Compound	Space group	System	Functional	Work function Φ [eV]
ordered BaGe₀.₅Si₀.₅	-	(010) film, approximately 8 Å thick, indexed in the unit cell of the ordered structure	PBEsol	3.1
monoclinic ordered CoGe₀.₅Si₀.₅	No. 4	(001) slab, 9.1 Å thin film	PBE	4.5